Q: What does B2GP-PLYP-D3(BJ)//ωB97X-D3(BJ) give for the gas-phase DEA reaction HOF + e⁻ → OF + H⁻ (remark: not checked against measurements)?
A: The thermochemical threshold at 0 K is 3.58 eV.

Q: What does hybrid DFT (HSE06) give for Cu on the Ga site in beta-Ga2O3 (space group #12) (charge -1, spin 1/2, on the Ga site with 6 O at a mean 2.00 Å, about C1 symmetry, nucleus: Cu with 6 O at 1.95 to 2.25 Å, part of the defect and with the most spin) (remark: transition-metal guests' couplings missed their lab check; the orbital term is left out, and may be large)?
A: The anisotropic part (A∥ − A_iso)/2 of the ⁶³Cu hyperfine interaction is 301 MHz.

Task: estimate the r²SCAN + transition-state theory with a kT/h prefactor result for regular network O atom close to the interface of amorphous Al2O3 on amorphous InGaZn4O7 (2.1 Å into the amorphous Al2O3 from interface 2, total charge +1, reaction: O-H → H on another O, sought towards the channel's middle) (remark: one path at one site in one model; the products have a lower arrangement; not checked against measurements).
Answer: decadic logarithm of the ZPVE-corrected rate constant of the reverse reaction in s⁻¹ at 125 °C 5.2 and decadic logarithm of the ZPVE-corrected rate constant of the reverse reaction in s⁻¹ at 400 °C 8.6

Task: estimate the HISS result for an O vacancy near an interface of the HfO2/SiO2/Si(001) stack (2.1 Å into the amorphous SiO2 from interface 3, the second interface of SiO2 with HfO2, total charge 0, reaction: Si-Si + H2 → Si-H + H-Si) (remark: one path at one site in one model; may include a change elsewhere in the stack; not checked against measurements).
Answer: initial-state energy on the reaction path, measured from the bare neutral site and isolated H2 -0.53 eV, energy of the transition state with respect to the neutral site plus free H2 1.53 eV and energy of the reaction-path end point relative to the neutral site and H2 at infinite separation -2.30 eV

Task: estimate the PBEsol on HSE06 geometries result for In on the Al site in alpha-Al2O3 (charge +1, spin 1/2, about C1 symmetry, nucleus: Al with 6 O at 1.82 to 1.96 Å, 1.95 Å from the atom with the most spin) (remark: the sign means little, as η is near 1).
Answer: quadrupole coupling constant CQ(²⁷Al) 3.17 MHz

Q: What does ωB97M-V//ωB97X-D3(BJ) give for the loss of OH from MoF2(OH) to give MoF2 in the gas phase (remark: not checked against measurements)?
A: The 0 K bond dissociation energy is 4.42 eV.

Q: What does r²SCAN+rVV10//rev-vdW-DF2 give for the process 2 PbBr2(cr) → Pb2Br4(g) (chain structure, space group Pnma, 4 formula units per primitive cell) (remark: the same calculation in rev-vdW-DF2 missed its lab check on differences between like compounds)?
A: The static sublimation energy without vibrational contributions is 236.7 kJ mol⁻¹ and the ΔH_subl at T = 298 K is 231.8 kJ mol⁻¹.

Q: What does rev-vdW-DF2 give for POCl3 on an otherwise clean Cu(111) surface (coverage 1.14 per nm², intact) (remark: at best metastable, as a reacted form is lower in r2SCAN+rVV10)?
A: The d_min(O_ads-Cu_surf) is 2.27 Å.

Q: What does CCSD(T)//ωB97X-D3(BJ) give for the reaction MnOF(g) + e⁻ → MnF⁺(g) + O⁻(g) + e⁻ (remark: not checked against measurements)?
A: The thermochemical threshold at 0 K is 10.62 eV.

Q: What does hybrid DFT (HSE06) give for ZrO2 (polar orthorhombic, No. 29) doped with Sr and Mo on 3.12% and 3.12% of the cation sites respectively (stress-free, one quasi-random Zr30SrMoO64 cell, single domain, axis 1 the long one and 3 along the polarization as counted from fluorite) (remark: not checked against measurements)?
A: The stress-form piezoelectric constant (e33) is -1.75 C m⁻², the stress-form piezoelectric constant (e31) is -2.87 C m⁻², the stress-form piezoelectric constant (e32) is -1.98 C m⁻², the stress-form piezoelectric constant (e15) is -0.49 C m⁻² and the stress-form piezoelectric constant (e24) is 0.56 C m⁻².

Task: estimate the ωB97M-V//ωB97X-D3(BJ) result for gaseous RuO(dmbd)(CO)2 (dmbd: 2,3-dimethylbutadiene).
Answer: 2S + 1 of the lowest-energy spin state 1

Q: What does rev-vdW-DF2 give for CHNH2_ads → CHNH_ads + H_ads on silicon-terminated TiSi2(111) with the C54 structure (remark: this method missed its lab check)?
A: The barrier height from the adsorbed reactant to the transition state is 1.01 eV.

Q: What does HSE06 (partly with r²SCAN force constants) + T-matrix and Boltzmann transport give for Hf on the Al site in zinc blende AlAs (charge +1, no free-carrier scattering, 1e20 defects/cm³) (remark: the same calculation in r2SCAN missed its lab check on dopants that give free carriers)?
A: The average defect scattering rate of 0.5 THz phonons from mass contrast alone is 0.071 ns⁻¹, the average defect scattering rate of 1 THz phonons from mass contrast alone is 1.8 ns⁻¹, the average defect scattering rate of 1.5 THz phonons from mass contrast alone is 26 ns⁻¹, the average defect scattering rate of 2 THz phonons from mass contrast alone is 190 ns⁻¹, the average defect scattering rate of 3 THz phonons from mass contrast alone is 45 ns⁻¹ and the average defect scattering rate of 4 THz phonons from mass contrast alone is 41 ns⁻¹.

Q: What does DFT (r2SCAN) give for Ir on the Zr site in ZrSiO4 (space group #141)?
A: The Q_Bader(Ir), q = +2 is 2.27 e, the Q_Bader(Ir), q = +1 is 2.13 e, the Q_Bader(Ir), q = 0 is 1.89 e, the Q_Bader(Ir), q = -1 is 1.56 e and the Q_Bader(Ir), q = -3 is 0.54 e.

Q: What does RPBE//rev-vdW-DF2 give for the reaction Nb(CH3)2* + H* → Nb(CH3)* + CH4* on Si-terminated NbSi2(10-12) (remark: a bond is so stretched that an adsorbate may be little more than its pieces; the surface itself rearranges; the saddle is only one stage's, and another may be higher; the path may not begin at the reactant's pose; DFT didn't follow the whole path)?
A: The ΔE‡ from the separately adsorbed reactants is 0.97 eV.

Task: estimate the r²SCAN+rVV10 result for brookite TiO2(010) (Pbca, free-standing slab, 3 cation layers) (indexed on a 9.2 × 5.4 × 5.1 Å cell, bare) (remark: not checked against measurements).
Answer: effective coordination number in cation layer 1 from the surface, averaged over both faces 4.4 and effective coordination number in cation layer 2 from the surface, averaged over both faces 5.4